First-principles data

| Compound | Space group | System | Theory | Remark | ⁹¹Zr anisotropic hyperfine coupling constant b (A∥ = a + 2b) [MHz] |
|---|---|---|---|---|---|
| monoclinic ZrO2 | P21/c | Al on Zr's site next to La on Zr's site, charge -1, spin 1/2, about C1 symmetry, nucleus: Zr with 7 O at 2.02 to 2.34 Å, 3.62 Å from the atom with the most spin | DD-PBE0 on HSE06 geometries | this charge is never the stable one; the isotropic part lacks core polarization | -0.96 |
| HfZrO4 | Pc | N_O-Si_Hf complex, polar orthorhombic phase, Hf and Zr in alternate (001) planes, charge +2, spin 1/2, on the O site with 2 Hf and 2 Zr at a mean 2.19 Å, about C1 symmetry, nucleus: Zr with 6 O at 2.00 to 2.17 Å and 1 N at 2.39 Å, 2.39 Å from the atom with the most spin | r²SCAN on HSE06 geometries | the isotropic part lacks core polarization; in a test radical the isotropic part was over 25% off the all-electron value | 0.39 |